1. Ba4Sr3Ca2 in C2/m, (010) surface, 6.7 Å film: optB88-vdW density of states within about 0.2 eV of the Fermi energy 1.428 states/eV per atom
2. Pd3In in P63/mmc, (10-10) surface, 9.8 Å film: r2SCAN WF 4.69 eV
3. beta-diboron trioxide in Cmc21, (010) slab, 6.9 Å film: r2SCAN calculated smallest direct gap 7.315 eV
4. monoclinic YMoN3 in C2/c, (001) slab, 11.5 Å film: PBEsol E_vac − E_CBM 4.26 eV
5. triclinic Ca2Mn2O2SSe in P1: r2SCAN maximum site-projected spin moment 3.954 μ_B
6. tetragonal Sr3Ru4Sn4 in I-42m, Vac_Ru[0], 33-atom cell: HSE06 density of states within about 0.4 eV of the Fermi energy 0.474 states/eV per atom
7. tetragonal InAlBi2 in I-42d, (110) slab, 4.6 Å film: rev-vdW-DF2 E_vac − E_CBM 3.87 eV
8. monoclinic CoCr2Se4 in C2/m, (001) slab, 10.9 Å film: PBEsol density of states within about 0.2 eV of the Fermi energy 0.666 states/eV per atom
9. monoclinic CsTeSe3 in P21/c, (001) slab, 6.5 Å film: PET-OMAD-S (machine-learned potential) surface formation energy 0.17 J/m²
10. monoclinic TiVO4 in C2/m, (001) slab, 12.3 Å film: AM05 magnetization M 0.16 μB/atom
11. CdHg2ZnS4 in P3m1, Bi substituting for Cd, 1 in 4: LDA calculated energy separation between the highest filled and lowest empty states 0.000 eV
12. Ni5AlSe2 in I4/mmm, sheet, 2 layers: r2SCAN+rVV10 density of states within about 0.2 eV of the Fermi energy 0.449 states/eV per atom
13. hexagonal YPtP in P-6m2: HSE06 calculated energy band gap 0.00 eV
14. MgLaZn2In in I-4m2, neutral Zn-on-Mg antisite, 25-atom cell: r2SCAN average outward displacement of the defect's nearest neighbors -0.122 angstrom, max. displacement of host atoms 0.122 angstrom
15. hexagonal CaMg6Zn6 in P6/mmm, (10-11) slab, 12.6 Å film: r2SCAN average nearest-neighbor distance ⟨dNN⟩ 2.773 angstrom, film thickness (nucleus to nucleus) 11.88 angstrom, shortest interatomic distance 2.567 angstrom
16. rhombohedral Ag6InGa8 in R-3, In_Ga[0] (10-fold site), 30-atom cell, from the pure elements: r2SCAN formation energy E_f 0.13 eV
17. monoclinic TiGe3O8 in P2/m, Vac_Ge[0] (site 1 of 2), 48-atom cell: LDA (remark: doubtful: the moment doesn't fit the electron count, so bands are partly filled on this k-mesh) total spin moment ms of the cell 2.359 μ_B, maximum site-projected spin moment 0.531 μ_B
18. triclinic Ta3Si in P1, Ti_Ta (4-fold site), 1 in 24: PBEsol (remark: doubtful: it relaxed to a cell whose proportions differ from the given one's by over 8%) substitution energy -0.31 eV
19. MgCu3Ga2 in P63/mmc: r2SCAN length of lattice vector a 4.152 angstrom, unit cell dimension c 11.37 angstrom
20. rhombohedral WTeO6 in R-3: DD-PBE0 median energy of optical excitations 6.957 eV
21. orthorhombic BeCdSi2P4 in Ama2: PET-OMat-S (machine-learned potential) Debye temperature (elastic) 422.3 K
22. hexagonal LaZnSi in P63/mmc, In_Zn, 1 in 12: r2SCAN+SOC density of states within about 0.4 eV of the Fermi energy 0.529 states/eV per atom
23. TlHgAsS3 in Cmce, Cd substituting for Tl, 25% Cd: r2SCAN length of lattice vector a 8.338 angstrom, unit-cell parameter b 8.949 angstrom, average nearest-neighbor distance at the 9-coordinate dopant site 3.279 angstrom, ΔV_atom/V_atom -1.507 %
24. Ca2AsH in P4/nmm, (100) surface, 10.9 Å film: SCAN+rVV10 ionization potential (IP) 3.06 eV